DFT results

Task: estimate the r²SCAN+rVV10 result for C<sub>8</sub>H<sub>15</sub>F<sub>6</sub>N<sub>2</sub>P (space group No. 11).
Answer: distance to the next valence band 0.00 eV

Q: What does r2SCAN give for Ti3TaNb4 (space group Immm)?
A: The site moments (Ta) is 0.03 μB.